First-principles data

NiCl on Ni-terminated δ-Ni2Si(100) (b < a < c setting) with 5.7 I nm⁻² preadsorbed, 1.05 nm² cell by RPBE//rev-vdW-DF2 (remark: the same calculation in rev-vdW-DF2 missed its lab check on clean surfaces) -> formation energy (against Ni(s), HCl(g) and H2(g)) -0.71 eV, change in adsorption energy from the clean surface (positive if weaker) 0.31 eV
adsorbed CN on the silicon-terminated (210) surface of HfSi (indexed with b < c < a) by RPBE//rev-vdW-DF2 (remark: the same calculation in rev-vdW-DF2 missed its lab check) -> formation energy (against CH4(g), NH3(g) and H2(g)) 2.55 eV
interstitial F atom in the vicinity of the a-HfO2/a-InGaZn4O7 interface, 4.6 Å into the amorphous HfO2 from interface 1, bonded to 2 Hf at charge +1, bonded to 3 Hf at charge -1, Fermi level at the VBM of amorphous InGaZn4O7, against F2 molecules by HISS (remark: one site in one model; includes a wider rearrangement of the stack; its depth differs with its charge; not checked against measurements) -> formation energy (charge +1) -3.63 eV
SiH3 adsorbed on Mo(110) precovered with 6.2 I per nm², 1.12 nm² cell by rev-vdW-DF2 (remark: this method missed its lab check on clean surfaces; an adsorbed state may be short-lived) -> formation energy (against SiH4(g) and H2(g)) -0.82 eV, change in adsorption energy from the clean surface (positive if weaker) 1.29 eV
interstitial H near the interface of orthorhombic HfO2(100) on amorphous SiO2, 1.8 Å into the amorphous SiO2 from interface 1, bonded to 1 O at charge +1, bonded to 1 Si at charge -1, Fermi level at the VBM of orthorhombic HfO2, against H2 molecules by r²SCAN (remark: one site in one model; not checked against measurements) -> formation energy (charge +1) -2.52 eV, formation energy (charge -1) 3.15 eV
a Ga vacancy near the interface of Al2O3 on As-terminated In0.5Ga0.5As(001), 5.4 Å into the In0.5Ga0.5As from interface 2, the lower As-terminated (001) face of In0.5Ga0.5As against Al2O3, at a site bonded to 4 As, Fermi level at the VBM of In0.5Ga0.5As, against α-Ga by HISS (remark: one site in one model; the defect moves or rebonds away from this site; not converged with the cell's size; a hybrid's energy for a metal is a doubtful reference; not checked against measurements) -> formation energy (charge +1) 2.61 eV
CH2CH(CH2)NH(ads) on NiAl(100) with Al termination by RPBE//rev-vdW-DF2 (remark: the same calculation in rev-vdW-DF2 missed its lab check) -> formation energy (against CH4(g), NH3(g) and H2(g)) 1.56 eV
CH2CC adsorbed on Al/Cu-terminated η2-CuAl(001) (axes b < c < a) by RPBE//rev-vdW-DF2 (remark: the same calculation in rev-vdW-DF2 missed its lab check) -> formation energy (against CH4(g) and H2(g)) 5.06 eV